Relaxed structures from a DFT study of these cases:
- (1,3-cyclohexadiene)(p-cymene)ruthenium adsorbed on hydroxylated monoclinic ZrO2(-111), with 4.5 bridging OH per nm²
- the reaction O-H* + Ru(cymene)(chd) → O-Ru(cymene)(chd·H)* (Ru(cymene)(chd) = (1,3-cyclohexadiene)(p-cymene)ruthenium) on hydroxylated monoclinic ZrO2(-111), with 4.5 bridging OH per nm²
- the reaction O-H* + Ru(cymene)(chd) → O-Ru(chd)(cymene·H)* (Ru(cymene)(chd) = (1,3-cyclohexadiene)(p-cymene)ruthenium) on hydroxylated monoclinic ZrO2(-111), with 4.5 bridging OH per nm²
- the reaction Ru(cymene)(chd) → Ru(cymene)* + chd (Ru(cymene)(chd) = (1,3-cyclohexadiene)(p-cymene)ruthenium) on hydroxylated monoclinic ZrO2(-111), with 4.5 bridging OH per nm²

They can include metastable forms and reference structures, such as a clean host or a free molecule. Learned potentials proposed many of the starting structures, and made any amorphous part.

A slab (C16H34O78RuZr36), relaxed in r2SCAN+rVV10 with the first 45 atoms held:
165
Lattice="11.9703 0 0 -4.9808 11.1149 0 0 0 32.5" pbc="T T F"
H 0.136 2.003 6.001
H 6.455 5.707 6.001
H 0.808 9.414 6
H 7.439 2.71 6.131
H 1.79 6.416 6.131
H -3.862 10.115 6.135
O -0.314 2.757 6.399
O 6.005 6.461 6.4
O 0.357 10.167 6.4
O 7.946 3.331 6.665
O 2.297 7.037 6.664
O -3.355 10.739 6.665
O 10.665 0.424 7.316
O 5.014 4.129 7.315
O -0.636 7.834 7.316
O 4.15 0.677 7.63
O 8.146 0.699 7.563
Zr 9.684 2.355 7.648
O -1.501 4.382 7.631
O 2.496 4.404 7.561
Zr 4.033 6.059 7.648
O -3.154 8.109 7.562
O 4.819 8.087 7.63
Zr -1.617 9.764 7.648
Zr 3.741 2.632 8.046
Zr -1.91 6.337 8.046
Zr 4.411 10.042 8.046
Zr 6.226 0.108 8.101
Zr 0.575 3.813 8.1
Zr 6.894 7.518 8.101
O 1.75 2.014 8.175
O 8.07 5.719 8.178
O 2.42 9.424 8.178
Zr 0.501 0.4 8.405
Zr 6.821 4.106 8.405
Zr 1.17 7.811 8.405
O 5.89 2.14 8.743
O 0.24 5.845 8.743
O 6.559 9.55 8.743
O -0.659 2.231 9.026
O 5.661 5.936 9.027
O 0.01 9.641 9.027
O 8.57 3.07 9.241
O 2.919 6.775 9.241
O -2.731 10.48 9.24
O 3.797 3.014 9.988
O -1.852 6.719 9.989
O 4.467 10.423 9.988
O 6.684 0.194 10.317
O 1.036 3.901 10.319
O 7.356 7.608 10.318
O 0.242 0.315 10.546
O 6.561 4.019 10.546
O 0.912 7.726 10.546
Zr 5.561 2.03 10.845
Zr -0.089 5.737 10.847
Zr 6.231 9.44 10.845
O 4.245 0.463 11.011
O -1.403 4.169 11.012
O 4.915 7.875 11.006
Zr -0.283 2.341 11.17
Zr 6.038 6.045 11.167
Zr 0.386 9.751 11.17
Zr 8.619 3.555 11.262
Zr 2.969 7.263 11.261
Zr -2.682 10.966 11.262
O 9.743 1.724 11.417
O 4.092 5.431 11.421
O -1.559 9.138 11.42
Zr 8.424 0.159 11.584
Zr 2.775 3.864 11.586
Zr -2.874 7.57 11.588
O 1.776 1.874 11.885
O 8.1 5.58 11.879
O 2.445 9.286 11.886
O 7.301 1.99 12.108
O 1.654 5.702 12.114
O -3.999 9.406 12.115
O 4.535 2.875 12.442
O -1.104 6.592 12.446
O 5.209 10.292 12.441
O -0.226 2.832 13.197
O 6.095 6.551 13.185
O 0.445 10.25 13.198
O 8.998 3.651 13.39
O 3.348 7.372 13.396
O -2.309 11.071 13.4
O 8.095 0.051 13.69
O 2.445 3.754 13.691
O -3.201 7.462 13.689
Zr 1.526 1.782 14.023
Zr 7.851 5.483 14.015
Zr 2.196 9.193 14.025
O 6.588 3.875 14.226
O 0.271 0.179 14.268
Zr 7.765 2.087 14.327
Zr 2.123 5.791 14.324
O 0.942 7.59 14.263
Zr -3.537 9.492 14.332
Zr 4.603 3.263 14.381
Zr -1.048 6.97 14.389
Zr 5.269 10.673 14.379
O 9.84 1.515 14.802
Zr -1.35 3.539 14.787
O 4.19 5.223 14.789
Zr 4.981 7.257 14.778
O -1.463 8.933 14.797
Zr -0.68 10.957 14.784
O 5.846 1.494 14.877
O 0.204 5.194 14.872
O 6.506 8.91 14.86
O 3.324 1.763 15.118
O -2.32 5.459 15.092
O 3.991 9.177 15.121
O 6.706 6.255 15.709
O 0.396 2.568 15.77
O 1.057 9.977 15.773
O 8.653 3.147 16.027
O 3.009 6.841 16.04
O -2.647 10.55 16.048
H 0.911 3.219 16.26
H 1.568 10.619 16.278
H 1.883 0.195 16.433
H 8.229 3.907 16.444
H 7.231 6.707 16.382
H 2.558 7.599 16.431
H 0.008 6.668 16.893
H 5.604 4.637 17.17
H -0.516 8.323 17.301
C -0.457 7.297 17.664
H -2.881 8.611 17.676
H 6.507 3.316 17.935
C -1.806 6.76 18.05
C -2.971 7.571 17.975
C 5.772 4.105 18.111
H 4.835 3.631 18.418
C -1.954 5.401 18.442
C 7.742 7.059 18.4
H 6.894 7.734 18.433
H -1.079 4.762 18.503
H 0.232 7.272 18.512
H 4.865 6.643 18.564
C 8.755 4.898 18.832
C 7.579 5.703 18.818
H 8.685 3.878 19.193
C 6.246 5.088 19.193
C 5.167 6.125 19.479
H 4.275 5.637 19.877
Ru -2.824 6.7 20.034
H 6.42 4.515 20.111
H 5.508 6.864 20.206
H -1.532 8.986 21.135
H 7.919 9.002 21.129
C -3.55 8.112 21.503
C -2.118 8.13 21.451
H -0.449 6.709 21.61
C -1.518 6.867 21.711
H -2.057 4.806 21.976
C -2.462 5.816 21.965
H 6.656 7.32 22.424
C 7.719 7.421 22.657
H 7.608 5.253 22.761
C 8.347 6.045 22.911
H 7.776 8.049 23.556
H 8.686 5.953 23.951

A slab (C10H26O78RuZr36), relaxed in r2SCAN+rVV10 with the first 45 atoms held:
151
Lattice="11.9703 0 0 -4.9808 11.1149 0 0 0 32.5" pbc="T T F"
H 0.136 2.003 6.001
H 6.455 5.707 6.001
H 0.808 9.414 6
H 7.439 2.71 6.131
H 1.79 6.416 6.131
H -3.862 10.115 6.135
O -0.314 2.757 6.399
O 6.005 6.461 6.4
O 0.357 10.167 6.4
O 7.946 3.331 6.665
O 2.297 7.037 6.664
O -3.355 10.739 6.665
O 10.665 0.424 7.316
O 5.014 4.129 7.315
O -0.636 7.834 7.316
O 4.15 0.677 7.63
O 8.146 0.699 7.563
Zr 9.684 2.355 7.648
O -1.501 4.382 7.631
O 2.496 4.404 7.561
Zr 4.033 6.059 7.648
O -3.154 8.109 7.562
O 4.819 8.087 7.63
Zr -1.617 9.764 7.648
Zr 3.741 2.632 8.046
Zr -1.91 6.337 8.046
Zr 4.411 10.042 8.046
Zr 6.226 0.108 8.101
Zr 0.575 3.813 8.1
Zr 6.894 7.518 8.101
O 1.75 2.014 8.175
O 8.07 5.719 8.178
O 2.42 9.424 8.178
Zr 0.501 0.4 8.405
Zr 6.821 4.106 8.405
Zr 1.17 7.811 8.405
O 5.89 2.14 8.743
O 0.24 5.845 8.743
O 6.559 9.55 8.743
O -0.659 2.231 9.026
O 5.661 5.936 9.027
O 0.01 9.641 9.027
O 8.57 3.07 9.241
O 2.919 6.775 9.241
O -2.731 10.48 9.24
O 3.801 3.008 9.988
O -1.862 6.708 9.988
O 4.472 10.416 9.991
O 6.692 0.2 10.322
O 1.029 3.904 10.313
O 7.349 7.597 10.328
O 0.237 0.314 10.546
O 6.574 4.017 10.547
O 0.906 7.721 10.541
Zr 5.551 2.028 10.834
Zr -0.089 5.74 10.841
Zr 6.221 9.448 10.878
O 4.245 0.47 11.014
O -1.406 4.173 11.031
O 4.915 7.87 11.035
Zr -0.269 2.332 11.172
Zr 6.039 6.038 11.171
Zr 0.385 9.751 11.16
Zr 8.637 3.564 11.267
Zr 2.966 7.251 11.258
Zr -2.689 10.971 11.263
O 9.735 1.734 11.441
O 4.088 5.429 11.402
O -1.566 9.138 11.407
Zr 8.459 0.127 11.585
Zr 2.77 3.863 11.586
Zr -2.883 7.575 11.585
O 1.794 1.879 11.859
O 8.099 5.564 11.914
O 2.442 9.271 11.877
O 7.302 1.993 12.123
O 1.641 5.696 12.111
O -4.003 9.408 12.111
O 4.58 2.923 12.44
O -1.105 6.616 12.432
O 5.214 10.303 12.478
O -0.221 2.813 13.172
O 6.086 6.498 13.205
O 0.432 10.222 13.175
O 3.298 7.331 13.39
O -2.321 11.062 13.391
O 8.967 3.655 13.49
O 8.094 0.019 13.678
O 2.448 3.754 13.674
O -3.224 7.478 13.68
Zr 1.51 1.786 14.038
Zr 2.171 9.181 14.01
Zr 7.834 5.484 14.066
O 0.224 0.177 14.219
Zr 7.695 2.022 14.2
Zr 2.139 5.783 14.333
Zr -3.573 9.513 14.331
Zr 4.594 3.251 14.389
Zr -1.079 7.003 14.366
O 0.937 7.586 14.38
O 6.63 3.844 14.479
Zr 5.236 10.68 14.516
O 5.814 1.436 14.74
Zr -1.228 3.671 14.793
O 0.17 5.218 14.78
O 4.193 5.213 14.764
Zr 4.966 7.234 14.786
O -1.491 8.934 14.839
Zr -0.698 10.97 14.766
O 6.493 8.914 14.903
O 9.636 1.572 14.972
O 3.968 9.113 15.048
O 3.344 1.769 15.103
O -2.343 5.532 15.123
O 0.483 2.584 15.678
O 6.695 6.313 15.774
O 0.998 9.981 15.755
O -2.679 10.596 16.02
O 3.069 6.809 16.053
H 0.657 9.205 16.213
H -0.062 1.946 16.289
H 7.191 6.937 16.313
H 1.873 0.246 16.423
H 2.664 7.572 16.477
O 9.871 3.318 16.691
Ru 10.122 1.269 17.013
H 5.016 9.391 17.071
H 9.77 3.937 17.416
H 7.197 10.463 17.564
H 2.343 9.286 17.724
C 5.01 10.277 17.694
C 6.279 10.883 17.963
H 1.311 1.421 18.348
H 0.099 3.578 18.261
C 3.9 10.394 18.638
C 2.861 9.327 18.688
C 11.263 0.952 18.753
H 3.304 8.343 18.87
C 0.576 1.65 19.131
C 9.948 1.36 19.153
C 0.452 3.168 19.209
C 8.87 0.408 19.384
H 1.424 3.614 19.429
H 2.117 9.524 19.46
H 9.854 2.342 19.609
H -0.232 3.47 20.006
H 8.085 0.623 20.101
H -3.758 11.108 20.388
C 1.097 1.075 20.452
H 2.059 1.519 20.717
H 0.391 1.284 21.26

A slab (C10H26O78RuZr36), relaxed in r2SCAN+rVV10 with the first 45 atoms held:
151
Lattice="11.9703 0 0 -4.9808 11.1149 0 0 0 32.5" pbc="T T F"
H 0.136 2.003 6.001
H 6.455 5.707 6.001
H 0.808 9.414 6
H 7.439 2.71 6.131
H 1.79 6.416 6.131
H -3.862 10.115 6.135
O -0.314 2.757 6.399
O 6.005 6.461 6.4
O 0.357 10.167 6.4
O 7.946 3.331 6.665
O 2.297 7.037 6.664
O -3.355 10.739 6.665
O 10.665 0.424 7.316
O 5.014 4.129 7.315
O -0.636 7.834 7.316
O 4.15 0.677 7.63
O 8.146 0.699 7.563
Zr 9.684 2.355 7.648
O -1.501 4.382 7.631
O 2.496 4.404 7.561
Zr 4.033 6.059 7.648
O -3.154 8.109 7.562
O 4.819 8.087 7.63
Zr -1.617 9.764 7.648
Zr 3.741 2.632 8.046
Zr -1.91 6.337 8.046
Zr 4.411 10.042 8.046
Zr 6.226 0.108 8.101
Zr 0.575 3.813 8.1
Zr 6.894 7.518 8.101
O 1.75 2.014 8.175
O 8.07 5.719 8.178
O 2.42 9.424 8.178
Zr 0.501 0.4 8.405
Zr 6.821 4.106 8.405
Zr 1.17 7.811 8.405
O 5.89 2.14 8.743
O 0.24 5.845 8.743
O 6.559 9.55 8.743
O -0.659 2.231 9.026
O 5.661 5.936 9.027
O 0.01 9.641 9.027
O 8.57 3.07 9.241
O 2.919 6.775 9.241
O -2.731 10.48 9.24
O 3.802 3.024 9.978
O -1.857 6.718 9.989
O 4.472 10.42 9.994
O 6.688 0.191 10.315
O 1.028 3.905 10.313
O 7.356 7.607 10.322
O 0.239 0.308 10.548
O 6.566 4.023 10.547
O 0.912 7.729 10.544
Zr 5.555 2.031 10.834
Zr -0.091 5.739 10.845
Zr 6.234 9.439 10.854
O 4.246 0.46 11.005
O -1.405 4.171 11.025
O 4.916 7.876 11.015
Zr -0.278 2.338 11.173
Zr 6.039 6.043 11.176
Zr 0.386 9.749 11.167
Zr 8.625 3.562 11.274
Zr 2.97 7.262 11.261
Zr -2.682 10.964 11.258
O 9.738 1.727 11.435
O 4.095 5.434 11.424
O -1.561 9.134 11.417
Zr 8.433 0.153 11.579
Zr 2.77 3.869 11.57
Zr -2.878 7.568 11.592
O 1.795 1.875 11.852
O 8.101 5.581 11.893
O 2.451 9.286 11.887
O 7.294 1.989 12.091
O 1.65 5.707 12.104
O -4.003 9.402 12.128
O 4.523 2.872 12.419
O -1.115 6.596 12.44
O 5.228 10.298 12.47
O -0.21 2.793 13.182
O 6.099 6.561 13.2
O 0.447 10.245 13.192
O 8.983 3.66 13.439
O 3.341 7.362 13.397
O -2.326 11.057 13.395
O 8.114 0.064 13.688
O 2.457 3.764 13.667
O -3.209 7.452 13.703
Zr 1.539 1.784 14.006
Zr 7.855 5.47 14.038
Zr 2.19 9.19 14.021
O 6.54 3.897 14.155
O 0.265 0.182 14.346
Zr 7.69 2.085 14.259
Zr 2.12 5.797 14.331
O 0.936 7.607 14.269
Zr -3.533 9.495 14.341
Zr 4.568 3.271 14.355
Zr -1.063 6.968 14.379
Zr 5.27 10.673 14.416
O 5.813 1.497 14.819
Zr -1.254 3.604 14.823
O 0.184 5.236 14.801
O 4.182 5.229 14.808
Zr 4.975 7.24 14.781
O -1.467 8.928 14.797
Zr -0.681 10.954 14.782
O 9.79 1.564 14.887
O 6.508 8.902 14.899
O 3.341 1.744 15.091
O 3.997 9.172 15.104
O -2.334 5.47 15.161
O 0.595 2.694 15.665
O 6.7 6.235 15.776
O 1.081 10.006 15.766
O 2.986 6.855 16.037
O 8.218 3.052 16.104
O -2.617 10.549 16.051
H 0.151 2.161 16.35
H 7.224 6.843 16.309
H 1.604 10.647 16.262
H 1.94 0.218 16.418
H 2.512 7.6 16.425
H 7.705 3.674 16.625
Ru 9.765 1.947 16.964
H 3.85 9.279 17.433
H 6.197 10.488 17.432
C 10.657 0.203 17.911
H -1.739 5.078 17.909
H 0.509 1.409 18.036
C -0.562 1.374 18.223
H 0.376 3.806 18.364
C 3.758 9.714 18.431
C 4.368 11.078 18.476
H 2.701 9.742 18.702
C 10.744 2.509 18.778
C -1.274 5.046 18.898
C 8.711 1.061 19.012
C 9.353 2.349 19.039
H -0.63 5.921 19.005
C -0.455 3.772 19.079
H 4.265 9.04 19.128
H 7.688 0.973 19.364
H 8.784 3.205 19.382
H -2.06 5.128 19.653
C 0.131 3.693 20.493
H 0.744 2.799 20.619
H 0.752 4.566 20.702
H -0.67 3.659 21.235

A slab (C16H34O78RuZr36), relaxed in r2SCAN+rVV10 with the first 45 atoms held:
165
Lattice="11.9703 0 0 -4.9808 11.1149 0 0 0 32.5" pbc="T T F"
H 0.136 2.003 6.001
H 6.455 5.707 6.001
H 0.808 9.414 6
H 7.439 2.71 6.131
H 1.79 6.416 6.131
H -3.862 10.115 6.135
O -0.314 2.757 6.399
O 6.005 6.461 6.4
O 0.357 10.167 6.4
O 7.946 3.331 6.665
O 2.297 7.037 6.664
O -3.355 10.739 6.665
O 10.665 0.424 7.316
O 5.014 4.129 7.315
O -0.636 7.834 7.316
O 4.15 0.677 7.63
O 8.146 0.699 7.563
Zr 9.684 2.355 7.648
O -1.501 4.382 7.631
O 2.496 4.404 7.561
Zr 4.033 6.059 7.648
O -3.154 8.109 7.562
O 4.819 8.087 7.63
Zr -1.617 9.764 7.648
Zr 3.741 2.632 8.046
Zr -1.91 6.337 8.046
Zr 4.411 10.042 8.046
Zr 6.226 0.108 8.101
Zr 0.575 3.813 8.1
Zr 6.894 7.518 8.101
O 1.75 2.014 8.175
O 8.07 5.719 8.178
O 2.42 9.424 8.178
Zr 0.501 0.4 8.405
Zr 6.821 4.106 8.405
Zr 1.17 7.811 8.405
O 5.89 2.14 8.743
O 0.24 5.845 8.743
O 6.559 9.55 8.743
O -0.659 2.231 9.026
O 5.661 5.936 9.027
O 0.01 9.641 9.027
O 8.57 3.07 9.241
O 2.919 6.775 9.241
O -2.731 10.48 9.24
O 3.799 3.009 9.986
O -1.85 6.73 9.977
O 4.459 10.42 9.994
O 6.688 0.192 10.325
O 1.037 3.895 10.309
O 7.346 7.612 10.312
O 0.242 0.318 10.543
O 6.557 4.015 10.545
O 0.911 7.732 10.549
Zr 5.566 2.03 10.845
Zr -0.083 5.729 10.829
Zr 6.224 9.448 10.842
O 4.255 0.458 11.02
O -1.404 4.165 10.992
O 4.908 7.881 11.012
Zr -0.288 2.334 11.167
Zr 6.026 6.044 11.161
Zr 0.395 9.751 11.191
Zr 8.622 3.554 11.254
Zr 2.958 7.287 11.283
Zr -2.672 10.975 11.27
O 9.739 1.722 11.426
O 4.087 5.435 11.424
O -1.549 9.137 11.448
Zr 8.416 0.14 11.608
Zr 2.776 3.865 11.572
Zr -2.886 7.573 11.56
O 1.78 1.877 11.881
O 8.093 5.583 11.864
O 2.419 9.297 11.937
O 7.303 1.99 12.117
O 1.645 5.693 12.103
O -3.998 9.418 12.1
O 4.533 2.879 12.433
O -1.131 6.566 12.403
O 5.219 10.305 12.449
O -0.218 2.846 13.189
O 6.099 6.553 13.182
O 0.447 10.282 13.256
O 9.007 3.673 13.375
O 3.341 7.341 13.393
O -2.3 11.088 13.412
O 8.107 0.063 13.72
O 2.454 3.755 13.685
O -3.216 7.466 13.656
Zr 1.552 1.779 14.022
Zr 7.853 5.492 14.001
O 6.581 3.906 14.213
O 0.923 7.573 14.197
Zr 2.121 9.232 14.176
O 0.266 0.201 14.263
Zr 7.765 2.104 14.311
Zr 2.128 5.794 14.293
Zr -1.059 6.98 14.318
Zr -3.533 9.514 14.289
Zr 4.598 3.261 14.372
Zr 5.269 10.686 14.387
O 5.85 1.528 14.849
O 9.833 1.545 14.839
Zr -1.339 3.554 14.762
O 4.182 5.221 14.831
Zr 4.97 7.249 14.759
O -1.499 8.918 14.787
O 0.205 5.202 14.873
O 6.532 8.919 14.882
Zr -0.615 10.932 14.875
O -2.307 5.499 15.09
O 4.025 9.149 15.066
O 3.333 1.774 15.155
O 0.403 2.578 15.77
O 6.732 6.281 15.757
O 0.999 9.932 15.882
O 8.63 3.259 15.978
O 2.985 6.893 16.011
O -2.678 10.556 16.049
H 0.921 3.258 16.215
H 7.235 6.983 16.186
H 8.179 4.027 16.348
H 1.849 0.23 16.369
H 2.546 7.635 16.452
H 3.24 10.743 16.489
H -0.339 6.615 16.595
H -1.913 8.598 16.918
H 6.398 1.254 17.108
H 1.517 5.372 17.225
H 4.716 10.603 17.441
H 8.776 1.827 17.457
C -0.296 7.246 17.478
C 3.636 10.792 17.503
C -1.225 8.309 17.7
Ru 0.874 9.257 18.045
C 8.321 1.054 18.07
C 6.806 1.223 18.123
C 1.391 5.554 18.295
H -2.825 10.32 18.342
H -0.458 4.39 18.355
C 0.645 6.856 18.425
C 3.01 9.723 18.378
H 3.385 6.362 18.549
H 6.533 2.172 18.599
H 3.611 8.842 18.591
H 3.279 4.614 18.714
H 0.998 3.469 18.757
C 6.22 0.09 18.941
C 0.505 4.438 18.869
C 2.77 5.552 18.941
C -1.264 8.993 18.916
H 8.727 1.128 19.087
C -2.337 9.975 19.251
C 2.136 10.189 19.4
C 0.776 7.722 19.544
H 5.401 0.357 19.607
C -0.195 8.735 19.812
H -1.939 10.83 19.8
H 0.313 4.6 19.933
H -3.086 9.495 19.889
H 2.708 5.634 20.03
H 1.565 7.55 20.266
H 2.092 9.753 20.392
H -0.117 9.317 20.724

A slab (C16H34O78RuZr36), relaxed in r2SCAN+rVV10 with the first 45 atoms held:
165
Lattice="11.9703 0 0 -4.9808 11.1149 0 0 0 32.5" pbc="T T F"
H 0.136 2.003 6.001
H 6.455 5.707 6.001
H 0.808 9.414 6
H 7.439 2.71 6.131
H 1.79 6.416 6.131
H -3.862 10.115 6.135
O -0.314 2.757 6.399
O 6.005 6.461 6.4
O 0.357 10.167 6.4
O 7.946 3.331 6.665
O 2.297 7.037 6.664
O -3.355 10.739 6.665
O 10.665 0.424 7.316
O 5.014 4.129 7.315
O -0.636 7.834 7.316
O 4.15 0.677 7.63
O 8.146 0.699 7.563
Zr 9.684 2.355 7.648
O -1.501 4.382 7.631
O 2.496 4.404 7.561
Zr 4.033 6.059 7.648
O -3.154 8.109 7.562
O 4.819 8.087 7.63
Zr -1.617 9.764 7.648
Zr 3.741 2.632 8.046
Zr -1.91 6.337 8.046
Zr 4.411 10.042 8.046
Zr 6.226 0.108 8.101
Zr 0.575 3.813 8.1
Zr 6.894 7.518 8.101
O 1.75 2.014 8.175
O 8.07 5.719 8.178
O 2.42 9.424 8.178
Zr 0.501 0.4 8.405
Zr 6.821 4.106 8.405
Zr 1.17 7.811 8.405
O 5.89 2.14 8.743
O 0.24 5.845 8.743
O 6.559 9.55 8.743
O -0.659 2.231 9.026
O 5.661 5.936 9.027
O 0.01 9.641 9.027
O 8.57 3.07 9.241
O 2.919 6.775 9.241
O -2.731 10.48 9.24
O 3.798 3.017 9.986
O -1.852 6.721 9.987
O 4.466 10.423 9.987
O 6.685 0.197 10.316
O 1.035 3.899 10.317
O 7.354 7.605 10.315
O 0.243 0.316 10.546
O 6.561 4.021 10.545
O 0.909 7.726 10.547
Zr 5.561 2.032 10.842
Zr -0.087 5.735 10.842
Zr 6.233 9.439 10.839
O 4.245 0.464 11.005
O -1.403 4.167 11.008
O 4.912 7.876 11.007
Zr -0.283 2.337 11.172
Zr 6.032 6.045 11.167
Zr 0.388 9.752 11.17
Zr 8.621 3.558 11.259
Zr 2.964 7.276 11.274
Zr -2.678 10.968 11.269
O 9.742 1.725 11.425
O 4.09 5.435 11.427
O -1.555 9.135 11.431
Zr 8.419 0.152 11.584
Zr 2.775 3.865 11.581
Zr -2.877 7.57 11.581
O 1.781 1.875 11.885
O 8.096 5.582 11.881
O 2.429 9.295 11.899
O 7.302 1.998 12.11
O 1.65 5.697 12.112
O -4 9.404 12.107
O 4.538 2.881 12.435
O -1.117 6.579 12.439
O 5.21 10.287 12.432
O -0.221 2.834 13.197
O 6.097 6.554 13.191
O 0.438 10.279 13.199
O 9.005 3.665 13.395
O 3.34 7.365 13.398
O -2.305 11.07 13.407
O 8.108 0.065 13.686
O 2.45 3.75 13.69
O -3.206 7.464 13.686
Zr 1.547 1.773 14.026
Zr 7.85 5.496 14.017
Zr 2.145 9.233 14.085
O 0.265 0.186 14.243
O 6.593 3.903 14.241
O 0.932 7.575 14.246
Zr 7.768 2.095 14.308
Zr 2.122 5.79 14.313
Zr -3.534 9.503 14.32
Zr 4.604 3.26 14.373
Zr -1.051 6.964 14.375
Zr 5.273 10.676 14.362
O 9.841 1.518 14.822
Zr -1.336 3.542 14.782
O 4.191 5.221 14.803
Zr 4.963 7.249 14.773
O -1.477 8.921 14.816
Zr -0.638 10.93 14.827
O 5.855 1.536 14.859
O 0.198 5.19 14.869
O 6.513 8.916 14.888
O 3.337 1.761 15.138
O -2.322 5.472 15.12
O 3.997 9.177 15.108
O 1.053 10.015 15.728
O 0.404 2.558 15.772
O 6.718 6.28 15.767
O 8.653 3.164 16.038
O 3.008 6.857 16.023
O -2.708 10.543 16.053
H 0.92 3.212 16.258
H 7.223 6.944 16.25
H 1.803 0.192 16.408
H 8.224 3.957 16.38
H 2.559 7.63 16.386
H 8.795 0.48 16.799
H 0.204 7.123 16.859
H 3.087 10.032 16.97
H -1.725 8.421 17.157
H 6.09 1.14 17.343
H 5.484 9.756 17.334
C 3.606 10.859 17.592
H 7.374 2.238 17.724
Ru 1.328 10.05 17.787
C 0.047 7.388 17.911
H 7.44 9.007 18.031
C -1.144 8.341 18.076
C 4.841 10.209 18.083
C 6.773 1.439 18.173
H 2.222 7.449 18.287
H -1.386 10.523 18.31
H -0.116 6.436 18.431
C 1.318 8.041 18.41
C -0.662 9.727 18.461
C 7.639 0.294 18.621
H 6.302 7.764 18.59
H -1.824 7.976 18.855
C 7.037 8.504 18.916
H 6.164 1.831 18.987
H 0.761 0.018 19.359
H 7.864 7.976 19.392
C 5.159 10.153 19.389
C 1.301 8.908 19.557
C 0.237 9.849 19.573
C 6.429 9.506 19.892
C 8.099 0.265 19.992
H 2.114 8.952 20.272
C -4.512 10.584 20.257
H 0.196 10.648 20.305
C 4.278 10.784 20.352
H 7.476 0.738 20.746
H -3.616 10.131 20.688
H 6.167 8.968 20.813
H 0.068 0.187 20.975
H 4.57 10.77 21.398
